Calculated properties

B in an interstitial site at the Σ5 (210)[001] symmetric tilt grain boundary of fcc Cu, one B atom per 0.14 nm² of boundary, pulled along its normal at 0 K with the lateral lattice held, 30-site bicrystal 3.6 Å across at its narrowest with boundaries 12 Å apart, strain counted from the clean bicrystal's length, tension positive | DFT-PBEsol | normal traction at 0% strain -4.1 GPa | normal traction at 3% strain 2.8 GPa | normal traction at 6% strain 8.6 GPa | normal traction at 9% strain 13.3 GPa | normal traction at 12% strain 16.7 GPa | normal traction at 15% strain 18.9 GPa